With HISS, we obtain for a regular Hf-O bond near the interface of amorphous HfO2 on amorphous InGaZnO4 (2.3 Å into the amorphous HfO2 from interface 1, total charge 0, reaction: Hf-O + H2 → Hf-H + H-O) (remark: one path at one site in one model; not checked against measurements) an energy barrier from the initial state to the transition state of 0.45 eV, a reverse barrier of 0.52 eV and a ΔE = E_final − E_initial of -0.07 eV.